First-principles data

r2SCAN meta-GGA run on amorphous In-Ga-Zn oxide (In:Ga:Zn = 2:1:1), In atom (neighbours O at 2.08, 2.15, 2.18, 2.18, 2.22 and 2.30 Å; nearest metal Zn at 2.93 Å; 4.99 Å from the defect) at an O vacancy holding one H (charge 0; as H on metal; the missing O was bonded to 2 In and 1 Ga; nearest metals In at 1.7 Å, Ga at 2.0 Å, In at 2.2 Å, Zn at 3.8 Å and In at 3.9 Å) (remark: not checked against measurements; a learned potential made the glass; it may ionize in a larger cell; this method's Ga and In couplings were 30 to 70% too small in two measured radicals; the isotropic part lacks core polarization; this form is never the stable one in HSE06) finished: ¹¹⁵In Fermi contact hyperfine coupling = 25.7 MHz, principal value of A(¹¹⁵In) with the smallest magnitude = 24.5 MHz, intermediate-magnitude principal value of the ¹¹⁵In hyperfine tensor = 24.7 MHz, principal ¹¹⁵In hyperfine coupling constant of greatest magnitude = 27.8 MHz
HSE06 on r²SCAN geometries run on amorphous InGaZnO₄ with a low mass density of 5.24 g cm⁻³, In atom (neighbours O at 2.09, 2.14, 2.15, 2.19, 2.25 and 2.36 Å; nearest metal Ga at 2.97 Å; 5.24 Å from the defect) at an O vacancy holding one H (charge 0; as H on metal; the missing O was bonded to 1 In and 2 Zn; nearest metals Zn at 1.6 Å, Zn at 2.0 Å, In at 2.1 Å, Zn at 3.8 Å and In at 4.0 Å) (remark: not checked against measurements; a learned potential made the glass; it may ionize in a larger cell; this method's Ga and In couplings were 30 to 70% too small in two measured radicals; the isotropic part lacks core polarization; this form is never the stable one in HSE06) finished: ¹¹⁵In Fermi contact hyperfine coupling = 238 MHz, principal value of A(¹¹⁵In) with the smallest magnitude = 234 MHz, intermediate-magnitude principal value of the ¹¹⁵In hyperfine tensor = 234 MHz, principal ¹¹⁵In hyperfine coupling constant of greatest magnitude = 245 MHz
LAK on r²SCAN geometries run on amorphous In-Ga-Zn oxide (In:Ga:Zn = 3:1:1), In atom (neighbours O at 2.05, 2.06, 2.11, 2.14 and 2.60 Å; nearest metal Ga at 3.09 Å; 2.29 Å from the defect) at an O vacancy with one H 2.9 Å away (charge 0; as H on metal; the missing O was bonded to 2 In, 1 Ga and 1 Zn; the metals nearest to the vacant site are Ga at 1.6 Å, In at 2.2 Å, In at 2.3 Å, Zn at 2.4 Å and Ga at 3.2 Å) (remark: not checked against measurements; a learned potential made the glass; the structure isn't a minimum in HSE06; it may ionize in a larger cell; the isotropic part lacks core polarization; this form is never the stable one in HSE06) finished: ¹¹⁵In Fermi contact hyperfine coupling = 25.8 MHz, principal value of A(¹¹⁵In) with the smallest magnitude = 19.7 MHz, intermediate-magnitude principal value of the ¹¹⁵In hyperfine tensor = 21.8 MHz, principal ¹¹⁵In hyperfine coupling constant of greatest magnitude = 36.0 MHz
LAK on r²SCAN geometries run on amorphous In-Ga-O with In:Ga = 1:5, In atom (neighbours O at 2.16, 2.17, 2.22 and 2.23 Å; nearest metal Ga at 3.14 Å; 4.79 Å from the defect) with the most spin in its sphere at an O vacancy holding one H (charge 0; as H on metal; the missing O was bonded to 1 In and 2 Ga; nearest metals Ga at 1.9 Å, In at 2.2 Å, Ga at 2.3 Å, Ga at 3.1 Å and Ga at 3.5 Å) (remark: not checked against measurements; a learned potential made the glass; the isotropic part lacks core polarization; this form is never the stable one in HSE06) finished: ¹¹⁵In Fermi contact hyperfine coupling = 3529 MHz, principal value of A(¹¹⁵In) with the smallest magnitude = 3447 MHz, intermediate-magnitude principal value of the ¹¹⁵In hyperfine tensor = 3448 MHz, principal ¹¹⁵In hyperfine coupling constant of greatest magnitude = 3691 MHz
r2SCAN meta-GGA run on amorphous InGaZnO_x (In/Ga/Zn molar ratio 5/1/6), In atom (neighbours O at 2.13, 2.13, 2.14, 2.15 and 2.22 Å; nearest metal Ga at 3.10 Å; 2.49 Å from the defect) at an O vacancy with one H 4.0 Å away (charge 0; as H on metal; the missing O was bonded to 4 Zn; the metals nearest to the vacant site are Zn at 1.7 Å, Zn at 1.9 Å, Zn at 2.0 Å, In at 2.5 Å and Zn at 3.2 Å) (remark: not checked against measurements; a learned potential made the glass; it may ionize in a larger cell; this method's Ga and In couplings were 30 to 70% too small in two measured radicals; the isotropic part lacks core polarization; this form is never the stable one in HSE06) finished: ¹¹⁵In Fermi contact hyperfine coupling = 148 MHz, principal value of A(¹¹⁵In) with the smallest magnitude = 143 MHz, intermediate-magnitude principal value of the ¹¹⁵In hyperfine tensor = 144 MHz, principal ¹¹⁵In hyperfine coupling constant of greatest magnitude = 157 MHz
r2SCAN meta-GGA run on amorphous InGaZnO_x (In/Ga/Zn molar ratio 1/2/1), In atom (neighbours O at 2.09, 2.15, 2.21 and 2.32 Å; nearest metal Zn at 2.86 Å; 1.78 Å from the defect) with the most spin in its sphere at an O vacancy with one H 3.4 Å away (charge 0; as H on metal; the missing O was bonded to 1 In, 2 Ga and 1 Zn; the metals nearest to the vacant site are In at 1.8 Å, Zn at 2.0 Å, Ga at 2.5 Å, Ga at 3.2 Å and Ga at 3.3 Å) (remark: not checked against measurements; a learned potential made the glass; this method's Ga and In couplings were 30 to 70% too small in two measured radicals; the isotropic part lacks core polarization; this form is never the stable one in HSE06) finished: ¹¹⁵In Fermi contact hyperfine coupling = 5034 MHz, principal value of A(¹¹⁵In) with the smallest magnitude = 4927 MHz, intermediate-magnitude principal value of the ¹¹⁵In hyperfine tensor = 4930 MHz, principal ¹¹⁵In hyperfine coupling constant of greatest magnitude = 5245 MHz
HSE06 on r²SCAN geometries run on amorphous In-Ga-O with In:Ga = 1:2, In atom (neighbours O at 2.09, 2.11, 2.11, 2.15 and 2.31 Å; nearest metal Ga at 3.09 Å; 4.06 Å from the defect) at an O vacancy holding one H (charge 0; as H on metal; the missing O was bonded to 2 In and 2 Ga; nearest metals Ga at 1.7 Å, Ga at 2.3 Å, In at 2.4 Å, In at 2.6 Å and Ga at 3.6 Å) (remark: not checked against measurements; a learned potential made the glass; it may ionize in a larger cell; this method's Ga and In couplings were 30 to 70% too small in two measured radicals; the isotropic part lacks core polarization; this form is never the stable one in HSE06) finished: ¹¹⁵In Fermi contact hyperfine coupling = 105 MHz, principal value of A(¹¹⁵In) with the smallest magnitude = 102 MHz, intermediate-magnitude principal value of the ¹¹⁵In hyperfine tensor = 103 MHz, principal ¹¹⁵In hyperfine coupling constant of greatest magnitude = 110 MHz
r2SCAN meta-GGA run on amorphous In-Zn-O with In:Zn = 1:1, In atom (neighbours O at 2.01, 2.03 and 2.14 Å; nearest metal Zn at 2.88 Å; 2.89 Å from the defect) with the most spin in its sphere at an O vacancy holding one H (charge 0; as H on metal; the missing O was bonded to 1 In and 2 Zn; nearest metals Zn at 1.6 Å, In at 2.1 Å, Zn at 2.3 Å, In at 2.9 Å and Zn at 3.4 Å) (remark: not checked against measurements; a learned potential made the glass; this method's Ga and In couplings were 30 to 70% too small in two measured radicals; the isotropic part lacks core polarization; this form is never the stable one in HSE06) finished: ¹¹⁵In Fermi contact hyperfine coupling = 2722 MHz, principal value of A(¹¹⁵In) with the smallest magnitude = 2629 MHz, intermediate-magnitude principal value of the ¹¹⁵In hyperfine tensor = 2631 MHz, principal ¹¹⁵In hyperfine coupling constant of greatest magnitude = 2906 MHz